* tetragonal MnFe$_3$ (space group P4/mmm): DFT (r2SCAN) magnetic moment 2.1 μB per atom
* trigonal RuCo (space group P$\bar{3}$m1), (10$\bar{1}$0) surface plane, 9.2 Å thick film: DFT (PBE) magnetic moment 0.8 μB per atom